DFT results

Q: What does HSE06 give for Ga substituting for Al (site 3 of 4) in Ru4Cu3Al7 (space group P4/mmm) (14.3% Ga)?
A: The electronic DOS in a window of about ±0.4 eV centered on the Fermi energy is 0.224 states/eV per atom.

Q: What does r2SCAN+SOC give for SnGe11 (space group Pm)?
A: The electronic DOS in a window of about ±0.4 eV centered on the Fermi energy is 0.035 states/eV per atom.

Q: What does HSE06 give for Sr substituting for Ba in BaZn2GeSi (space group I4mm) (1 in 5)?
A: The electronic DOS in a window of about ±0.4 eV centered on the Fermi energy is 0.143 states/eV per atom.

Task: estimate the LDA result for a neutral Al_Ge center in Al6CoGe2 (space group P31m) (27-atom cell).
Answer: electronic DOS in a window of about ±0.4 eV centered on the Fermi energy 0.270 states/eV per atom